First-principles data

Calculations on Rb2PuCl5 (space group Pnma, No. 62) with r2SCAN+rVV10 yield an electron density-of-states effective mass of 8.9 m0, an effective density of states at the conduction band edge at 300 K of 6.7e+20 cm⁻³, a separation between the lowest conduction band and the next one of the same spin of 0.00 eV, an energy of the opposite-spin conduction band minimum above the CBM of 1.62 eV, a valence-band density-of-states effective mass of 24 m0 and an effective valence band density of states (300 K) of 2.9e+21 cm⁻³.

Calculations on NiCo5O12 (space group P-1) with r2SCAN+U+rVV10 yield a Pugh's ductility index (B/G) of 1.75, a longitudinal wave speed cL of 5.28 km s⁻¹, a speed of sound (transverse waves) of 3.01 km s⁻¹, an average acoustic velocity of 3.34 km s⁻¹, a TD of 464 K and an amorphous limit of the lattice thermal conductivity of 1.4 W/m·K.

Calculations on BaNi3 (space group R-3m, No. 166) with DFT-r2SCAN yield a nearest-neighbour Ni–Ni distance of 2.37 Å and a minimum Ba–Ni interatomic distance of 2.88 Å.

With DFT-r2SCAN, we obtain for LaHf2F11 (space group Ibam, No. 72) a cohesive energy including spin-orbit coupling of 6.01 eV per atom.

Calculations on LiDyGe (space group P-62m, No. 189) with DFT-r2SCAN yield a density of states at the Fermi level of 0.039 per eV per atom.

With r2SCAN+U+rVV10, we obtain for molysite (iron trichloride) an effective mass of holes in the a–b plane of 3.7 m0.

With DFT-r2SCAN, we obtain for PrGdCu2O2Se2 (space group P4mm) (remark: 4f levels left out) a convex hull distance ΔE_hull of 3 meV per atom, a mass density of 7.39 g/cm³ and a total magnetic moment without the Pr 4f contribution of 0.00 μB per formula unit.

With r2SCAN+rVV10, we obtain for RbAg2AuSe2 (space group Pnnm, No. 58) a convex hull distance ΔE_hull of 59 meV per atom, an E_coh per atom of 3.17 eV per atom, a mass density of 6.79 g/cm³ and a formation enthalpy with spin-orbit coupling of -0.431 eV per atom.

Calculations on Pd5Ga (space group Cmmm) with DFT-r2SCAN yield a mean atomic volume of 14.7 Å³ per atom.

With r2SCAN+U, we obtain for TlHgPuCl6 (space group P-31c, No. 163) an electron occupation of the 6s subshell per thallium atom of 2.0, an occupied Tl 6s band centre relative to the VBM of -3.61 eV, an electron occupation of the 6p subshell per thallium atom of 0.6, an electron occupation of the 5d subshell per mercury atom of 10, an occupied Hg 5d band centre relative to the VBM of -6.18 eV and an electron occupation of the 6d subshell per plutonium atom of 1.7.

With r2SCAN+rVV10, we obtain for LiAg2NpCl8 (space group P2/m, No. 10) a magnetic moment of 0.17 Bohr magnetons per atom.

With r2SCAN+rVV10, we obtain for Tl2ZnGeCl6 (space group R-3, No. 148) a principal component of the electric field gradient at the thallium site of 3.45 ×10²¹ V/m², an asymmetry parameter of the electric field gradient at Tl of 0.00, a principal component of the electric field gradient at the zinc site of 0.19 ×10²¹ V/m², an asymmetry parameter of the electric field gradient at Zn of 0.00, a Zn NQCC (absolute value) of 0.561 MHz and a maximum zinc nuclear quadrupole resonance (NQR) frequency of 0.168 MHz.

Calculations on the 119Sn Mössbauer spectrum of La4Rh2Sn (space group Cc, No. 9) with DFT-r2SCAN yield a Sn Mössbauer shift δ (w.r.t. CaSnO3 or SnO2) of 1.89 mm/s, an electric quadrupole splitting at the tin nucleus of 0.85 mm/s, a principal component of the electric field gradient at the tin site of -9.62 ×10²¹ V/m² and an asymmetry parameter of the electric field gradient at Sn of 0.65.

With DFT-r2SCAN, we obtain for Y2Pd6As3 (space group P-62m, No. 189) a principal component of the electric field gradient at the yttrium site of 3.87 ×10²¹ V/m², an asymmetry parameter of the electric field gradient at Y of 0.00, a principal component of the electric field gradient at the arsenic site of -0.58 ×10²¹ V/m², an asymmetry parameter of the electric field gradient at As of 0.72, an As NQCC (absolute value) of 4.34 MHz and a maximum arsenic nuclear quadrupole resonance (NQR) frequency of 2.35 MHz.

With DFT-HSE06, we obtain for Ba5Au2Ge2 (space group Cmce, No. 64) a theoretical band gap of 0.00 eV.

With r2SCAN+rVV10, we obtain for Ge5AsTe4 (space group I4/mmm, No. 139) a shear modulus of elasticity of 22.9 GPa, an E of 59.3 GPa, a Poisson's ratio σ of 0.30, a mass density of 6.36 g/cm³, a modulus of hydrostatic compression of 46.4 GPa and a universal anisotropy index A^U of 3.5.